Computed values

crystal & symmetry & functional & result & experimental value \\
\hline
Rb$_2$KCrO$_4$ (rubidium potassium chromium oxide) & #12 & r2SCAN+U & D$_{calc}$ 3.58 g/cm3; signed distance to the hull of all other phases (positive above) 1 meV per atom & - \\
NiPdS$_2$ (nickel palladium sulfide) & #47 & DFT-PBE & D$_{calc}$ 5.41 g/cm3; signed distance to the hull of all other phases (positive above) 9 meV per atom; cohesive energy of the solid 4.02 eV atom⁻¹; DOS(E$_F$) 0.20 per eV per atom & - \\
AlCrO$_4$H$_2$ & #164 & r2SCAN+rVV10 & D$_{calc}$ 3.78 g/cm3; signed distance to the hull of all other phases (positive above) 39 meV per atom; cohesive energy of the solid 5.17 eV atom⁻¹ & - \\
TaSe3 & P63/mcm & r2SCAN+rVV10 & D$_{calc}$ 7.11 g/cm3; signed distance to the hull of all other phases (positive above) 236 meV per atom; cohesive energy of the solid 4.64 eV atom⁻¹; DOS(E$_F$) 0.37 per eV per atom & - \\
hexagonal antiperovskite Ba$_3$SbN & - & r2SCAN+rVV10 & D$_{calc}$ 5.59 g/cm3; signed distance to the hull of all other phases (positive above) -146 meV per atom; cohesive energy of the solid 3.99 eV atom⁻¹ & - \\
gamma-TiFeH$_2$ & #65 & DFT-PBE & D$_{calc}$ 5.79 g/cm3; signed distance to the hull of all other phases (positive above) 85 meV per atom; cohesive energy of the solid 3.97 eV atom⁻¹; DOS(E$_F$) 0.56 per eV per atom & TiFeH2 (phase not stated): density = 5.47 g/cm³ \\
CsCu$_3$Si$_4$O$_{12}$ & #12 & DFT (r2SCAN) & D$_{calc}$ 4.10 g/cm3; signed distance to the hull of all other phases (positive above) 25 meV per atom; cohesive energy of the solid 5.45 eV atom⁻¹; DOS(E$_F$) 0.21 per eV per atom & - \\
MnCrF$_6$ (manganese chromium fluoride) & #2 & DFT (r2SCAN) & D$_{calc}$ 3.88 g/cm3; signed distance to the hull of all other phases (positive above) 28 meV per atom; cohesive energy of the solid 4.44 eV atom⁻¹ & - \\
ThFeSi (thorium iron silicide) & #109 & DFT (r2SCAN) & D$_{calc}$ 8.61 g/cm3; cohesive energy of the solid 5.54 eV atom⁻¹; DOS(E$_F$) 0.581 per eV per atom & - \\
LiCo$_2$Se$_2$ (lithium cobalt selenide) & #99 & DFT (r2SCAN) & D$_{calc}$ 5.23 g/cm3; cohesive energy of the solid 3.72 eV atom⁻¹; DOS(E$_F$) 0.566 per eV per atom & - \\
pyrargyrite (Ag$_3$SbS$_3$) & - & r2SCAN+rVV10 & D$_{calc}$ 5.86 g/cm3; signed distance to the hull of all other phases (positive above) 15 meV per atom; cohesive energy of the solid 3.27 eV atom⁻¹ & density = 5.8 g/cm³ (pyrargyrite, specific gravity) \\
Pb$_2$(SO$_4$)F$_2$ & #15 & DFT (r2SCAN) & D$_{calc}$ 6.98 g/cm3; signed distance to the hull of all other phases (positive above) -5 meV per atom; cohesive energy of the solid 4.33 eV atom⁻¹ & density = 6.96 g/cm³ (grandreefite, single crystal, calculated from X-ray cell) \\
Na$_2$PdSb$_2$ (sodium palladium antimonide) & #63 & DFT (LDA) & D$_{calc}$ 5.44 g/cm3; DOS(E$_F$) 0.22 per eV per atom & - \\
Fe$_9$Co$_{16}$Si$_7$ (iron cobalt silicide) & #225 & DFT (r2SCAN) & D$_{calc}$ 7.72 g/cm3; signed distance to the hull of all other phases (positive above) 6 meV per atom; cohesive energy of the solid 5.08 eV atom⁻¹; DOS(E$_F$) 0.18 per eV per atom & - \\
La$_3$In intermetallic & #59 & DFT (r2SCAN) & D$_{calc}$ 6.72 g/cm3; signed distance to the hull of all other phases (positive above) 19 meV per atom; cohesive energy of the solid 3.92 eV atom⁻¹; DOS(E$_F$) 1.02 per eV per atom & - \\
sulfohalite (Na$_6$(SO$_4$)$_2$ClF) & - & DFT (r2SCAN) & D$_{calc}$ 2.53 g/cm3; signed distance to the hull of all other phases (positive above) -8 meV per atom; cohesive energy of the solid 4.17 eV atom⁻¹ & density = 2.503 g/cm³ (sulphohalite, calculated from X-ray cell) \\
RbZn$_2$Sb$_2$ (rubidium zinc antimonide) & #139 & DFT-PBEsol & D$_{calc}$ 5.47 g/cm3; DOS(E$_F$) 0.21 per eV per atom & - \\
MgBe$_2$Se$_3$ (magnesium beryllium selenide) & #36 & r2SCAN+rVV10 & D$_{calc}$ 3.91 g/cm3; signed distance to the hull of all other phases (positive above) 62 meV per atom; cohesive energy of the solid 4.01 eV atom⁻¹ & - \\
La$_3$Ta$_2$N$_6$ (lanthanum tantalum nitride) & #139 & DFT (r2SCAN) & D$_{calc}$ 8.57 g/cm3; cohesive energy of the solid 6.77 eV atom⁻¹; DOS(E$_F$) 0.16 per eV per atom & - \\
VW$_2$ReB$_4$ (vanadium tungsten rhenium boride) & #25 & DFT (r2SCAN) & D$_{calc}$ 13.58 g/cm3; signed distance to the hull of all other phases (positive above) 69 meV per atom; cohesive energy of the solid 7.08 eV atom⁻¹; DOS(E$_F$) 0.51 per eV per atom & - \\
DyPtAuIn intermetallic & #129 & DFT-PBE & D$_{calc}$ 13.46 g/cm3; signed distance to the hull of all other phases (positive above) 37 meV per atom; DOS(E$_F$) 0.46 per eV per atom & - \\
CsBr$_3$ (cesium bromide) & #62 & r2SCAN+rVV10 & D$_{calc}$ 4.08 g/cm3; signed distance to the hull of all other phases (positive above) -14 meV per atom; cohesive energy of the solid 2.41 eV atom⁻¹ & - \\
TaNb3S2 & P4mm & r2SCAN+rVV10 & D$_{calc}$ 8.52 g/cm3; signed distance to the hull of all other phases (positive above) 16 meV per atom; cohesive energy of the solid 6.59 eV atom⁻¹; DOS(E$_F$) 0.61 per eV per atom & - \\
Re2CuSnSb4 & I-42m & DFT (r2SCAN) & D$_{calc}$ 7.59 g/cm3; signed distance to the hull of all other phases (positive above) 723 meV per atom; cohesive energy of the solid 3.33 eV atom⁻¹; DOS(E$_F$) 0.72 per eV per atom & - \\